Calculated properties

| Crystal | Symmetry | System | Method | Result |
|---|---|---|---|---|
| antimony telluride (Sb2Te3) | R-3m | (0001) biaxial strain, ε = -1% | optB88-vdW | energy relative to the unstrained cell 1.383 meV/atom; mean in-plane stress, positive in tension -0.647 GPa |
| hafnium nitride iodide (HfNI) | R-3m | - | r2SCAN+rVV10 | lowest optical phonon at the zone centre (negative if imaginary) 64.48 cm⁻¹ |